S in C2/m
functional: PBEsol+D3(BJ)
calculated energy band gap: 0.00 eV
expt.: S (native sulfur, Fddd): band gap = 2.6 eV (approximate)

Ru₂Cu₇Al₃ in I4̄m2, under biaxial strain of +3% in the (001) plane, other dimensions fixed
functional: r²SCAN
calculated energy band gap: 0.00 eV

LaPdZn in Pnma, -2% uniaxial strain parallel to [001]
functional: HSE
calculated energy band gap: 0.00 eV

RuCo₅ in P6̄2m
functional: HSE12
remark: doubtful: the cell isn't fully relaxed
calculated energy band gap: 0.00 eV